Calculated properties

formula, system, method, bond-forming H···F distance [Å], MBO(H···F) for the bond being formed
SiF4 + CH3CH(CH3)OH → SiF3OCH(CH3)2 + HF protolysis transition state in the gas phase, singlet PES, ωB97X-D3(BJ), 1.18, 0.45